Computed values

[r2SCAN shifted to the HSE06 gap + spin-orbit coupling] KSr2BiF8 in I4/mmm: refractive index in the long-wavelength limit = 1.57, ε∞ = 2.48, 589 nm refractive index = 1.59, optical birefringence (λ → ∞) = 0.008, double refraction for 589 nm light = 0.008, reciprocal dispersive power = 46
[r2SCAN+U] Mo2O6V in P42/mnm: orbital-resolved DOS at EF for V 3d (eV⁻¹ per V atom) = 0.51, orbital-resolved DOS at EF for Mo 4d (eV⁻¹ per Mo atom) = 0.40, orbital-resolved DOS at EF for O 2p (eV⁻¹ per O atom) = 0.071
[r2SCAN+U] Mg14MnO16V in P4/mmm: maximum sphere-projected spin moment = 4.15 μB
[r2SCAN shifted to the HSE06 gap] FLaO4W in C2/m: direct absorption edge (α = 1 μm⁻¹) = 6.23 eV, calculated excess of the optical onset over the energy gap = 0.25 eV, direct absorption edge (α = 10 μm⁻¹) = 6.48 eV, direct optical absorption coefficient α at λ = 589 nm = 0.00 per μm, ideal solar cell efficiency for a 0.5 μm thick absorber with direct absorption only = 0.0 %
[DFT-r2SCAN] OPtZr3 in Cmcm: DOS at EF with SOC = 0.53 per eV per atom, binding energy per atom relative to free atoms (SOC included) = 6.64 eV/atom
[r2SCAN+rVV10] TlAc4I5 in C2/m: resistivity × MFP, worst axis = 153 ×10⁻¹⁶ Ω m²
[DFT-r2SCAN] Sc4Zr2Sn3C3 in C2/c: resistivity × MFP, worst axis = 104 ×10⁻¹⁶ Ω m²
[r2SCAN + spin-orbit coupling] BiPS4 in P21/c: r2SCAN gap with SOC = 1.86 eV